First-principles data

1. CdTa27WSi8N40 (P3m1): r2SCAN magnetic moment 0.0 Bohr magnetons per atom
2. RbCuAu4 intermetallic (P-6m2), (30-31) slab: r2SCAN specific surface energy 0.7 J m-2
3. KSr15MgAl7Nb8O48 (R3m), element: H: r2SCAN average binding energy per H atom in the voids 1.58 eV, volumetric swelling on hydrogen uptake 0.3 %, moles of H atoms taken up per mole of host formula units 1
4. Cu2SiTe2Se (100) (Cmc2_1): r2SCAN valence band maximum below the vacuum level 4.7 eV
5. manganese aluminum telluride (Mn2AlTe4) (Pnma), elements: metals: r2SCAN energy cost of the most favourable interchange of two atoms of different species 0.50 eV
6. IrPt4Cu7Au2Ga2 (P2/m): r2SCAN calculated density 14.68 g/cm^3, E_hull (compound itself excluded from the hull) 117 meV atom⁻¹, cohesive energy 4.52 eV atom⁻¹, DOS at EF 0.39 per eV per atom
7. palladium hafnium sulfide (PdHfS2) (P3m1): r2SCAN E_f -1.2 eV atom⁻¹
8. Zr4MoGe3 (I4/mcm), (111) surface: LDA electron work function 4.2 eV
9. cesium niobium oxide (CsNb3O6) (R-3c): r2SCAN+rVV10 E_f -2.6 eV atom⁻¹
10. HgBe2Te3 (Imm2): r2SCAN+rVV10 bulk modulus B0 54 GPa
11. zirconium selenide (ZrSe) (I4_1md), (105) slab: r2SCAN specific surface energy 1.6 J m-2
12. ordered Cd0.75Zn0.25O (Pmn2_1): a fit to the RPA's screening (on r2SCAN's bands) inverse screening length 1.28 Å⁻¹
13. Mn2Pd3Pb intermetallic (P4/nmm): r2SCAN V/N 18 Å^3/atom
14. Sr2SF2 (P-3m1): HSE06 theoretical smallest direct band-gap energy Eg,dir 4.68 eV
15. ScTiCN (R3m), dilute limit of Cu doping: r2SCAN solution energy of Cu 1.16 eV, enthalpy of solution of Cu at saturation 1.40 eV, V(cell with one Cu solute) − V(pristine cell) 12.1 Å3, excess of the dissolution enthalpy at saturation over its element-referenced value 0.24 eV
16. Cs6SbTe5O11F7 (P-1): r2SCAN+rVV10 E_f -2.0 eV atom⁻¹